1. rhombohedral Pd2NiSn4 (R-3m): MACE-MPA-0 (machine-learned potential) elastic constant C44 37.95 GPa, Poisson's ratio (Hill average) 0.355, longitudinal speed of sound in a polycrystal 3.769 km/s, transverse speed of sound in a polycrystal 1.787 km/s, elastic Debye temperature 216.7 K
2. trigonal ordered AlP0.5As0.375Sb0.125 (P3m1): GFN1-xTB (tight binding) elastic constant C44 12.23 GPa, Poisson's ratio (Hill average) 0.379, Vickers hardness (empirical estimate) 2.749 GPa, longitudinal speed of sound in a polycrystal 5.347 km/s, transverse speed of sound in a polycrystal 2.364 km/s, elastic Debye temperature 284.1 K
3. tetragonal CdBe4SSe4 (I-4m2): PET-OMat-S (machine-learned potential) elastic constant C44 45.59 GPa, Poisson's ratio (Hill average) 0.258, longitudinal speed of sound in a polycrystal 5.279 km/s, transverse speed of sound in a polycrystal 3.016 km/s, elastic Debye temperature 375.1 K
4. tetragonal MgRuGa (I4mm): SevenNet-0 (machine-learned potential) elastic constant C44 36.09 GPa, Poisson's ratio (Hill average) 0.308, longitudinal speed of sound in a polycrystal 4.367 km/s, transverse speed of sound in a polycrystal 2.302 km/s, elastic Debye temperature 303.1 K